DFT results

[TPSS] Nb2MoSi2 [P4/mbm] (remark: doubtful: it includes the strain energy of another functional's geometry): ΔH_f = -0.6 eV/atom
[r2SCAN] O4V2Zn [I4_1/amd, No. 141], +1% (100) biaxial strain: magnetic moment = 0.0 μ_B/atom
[PBEsol] Ca2In [P-62m, No. 189], at the lattice parameters of Sr2In: K_0 = 12 GPa
[rev-vdW-DF2] Br4ClIZr2 [Cm, No. 8], ordering with Cm symmetry, 33% of pairs unlike (remark: doubtful: it relaxed to a cell whose proportions differ from the given one's by over 8%): ΔH_f = -1.6 eV/atom
[LAK] Bi3CsHg4 [P4/mmm, No. 123] (remark: doubtful): mean density of states in a window of roughly ±0.2 eV centred on E_F = 0.451 states/eV per atom
[rev-vdW-DF2] S2Te4V3 [P3m1, No. 156], at the lattice parameters of Nb3S2Te4: average nearest-neighbor distance = 2.620 Å, V-site bond length averaged over the 6 nearest neighbours = 2.621 Å
[AM05] Pd4VW [P4/mmm, No. 123]: calculated energy gap = 0.0 eV
[r2SCAN+rVV10] Co3CuS4Se4 [C2/m, No. 12]: Cu-site bond length averaged over the 6 nearest neighbours = 2.388 Å
[r2SCAN] CLa2Pb2Ru2 [C2/m, No. 12], pressure: 0.5 GPa: cell volume per atom = 23 A^3/atom
[r2SCAN+D3(BJ)] C7H8O [P21]: calculated lowest direct band-gap energy E_dir = 4.493 eV
[vdW-DF-cx] ZrRh4Ga3 [R-3m]: mean density of states in a window of roughly ±0.2 eV centred on E_F = 0.572 states/eV per atom
[MACE-MPA-0 (machine-learned potential)] As2Cs5Cu [R-3m, No. 166]: ΔH_f = -0.3 eV/atom
[PBEsol+D3(BJ)] LaO2 [P4_2/mnm, No. 136] (remark: doubtful: it includes the strain energy of another functional's geometry): ΔH_f = -2.5 eV/atom
[mBEEF] InPbTe2 [P4/mmm, No. 123] (remark: doubtful): average Fermi velocity = 5.811 10⁵ m/s
[MACE-MPA-0 (machine-learned potential)] Ag2Cl6NaSc [R3, No. 146], pressure: 6 GPa: K_0 = 56 GPa
[r2SCAN+rVV10] InScN2 [P-3m1], on the lattice of GaScN2: reciprocal of the direction-averaged inverse hole effective mass = 0.864 m_0, polycrystalline shear modulus in the Voigt-Reuss-Hill approximation = 43.91 GPa, Young's modulus E in the Hill approximation = 125.3 GPa, single-crystal elastic constant C11 = 333.0 GPa, single-crystal elastic constant C12 = 329.7 GPa
[evGW@r2SCAN] tristrontium tungstate [C2/m, No. 12]: calculated energy gap = 5.5 eV
[vdW-DF-C09] Hf5ZrC2P2 [Amm2], -1.5% biaxial strain in the (100) plane: calculated energy gap = 0.0 eV
[LDA] Pd5V [Cmmm, No. 65], -0.8% (100) biaxial strain: magnetic moment = 0.1 μ_B/atom
[r2SCAN] Cu2GeO6Sn3 [Cm, No. 8]: cell volume per atom = 16 A^3/atom
[EAM (force field)] CoFePt5 [R3m, No. 160]: lowest q = 0 optical phonon frequency ν_opt (minus sign if imaginary) = 34.20 cm⁻¹
[HSE06] O6OsSr2Ti [Fm-3m, No. 225]: lowest q = 0 optical phonon frequency ν_opt (minus sign if imaginary) = 62.18 cm⁻¹
[MACE-MPA-0 (machine-learned potential)] V2MoO6 [P-31m]: polycrystalline shear modulus in the Voigt-Reuss-Hill approximation = 53.74 GPa, Young's modulus E in the Hill approximation = 145.9 GPa, single-crystal elastic constant C11 = 246.9 GPa, single-crystal elastic constant C12 = 169.0 GPa, single-crystal elastic constant C13 = 125.5 GPa, single-crystal elastic constant C33 = 218.4 GPa
[r2SCAN+rVV10] FeSiO3 [Pmma]: maximum site-projected spin moment = 3.654 Bohr magnetons